Task: estimate the optB86b-vdW result for CoIr2Si6 (No. 164) (-1% [1-100] uniaxial strain).
Answer: atomic volume 14.6 Å³ per atom

Q: What does PBEsol+U give for FePb2TaO6 (No. 51) (remark: not the ground state)?
A: The magnetic moment per atom is 0.50 μB/atom.

Q: What does PBEsol give for BaSrHf2O6 (P4/mmm)?
A: The density ρ is 8.044 g/cm3, the ⟨d_NN⟩ is 2.223 Å, the cell parameter a is 4.121 Å, the c is 8.241 Å and the Sr-site bond length averaged over the 4 nearest neighbours is 2.881 Å.

Task: estimate the MACE-MPA-0 (machine-learned potential) result for InAgTe2 (No. 113) (+4.5% (100) biaxial strain, out-of-plane dimension fixed).
Answer: strain energy E_s 24.87 meV/atom and mean in-plane stress (negative in compression) 2.585 GPa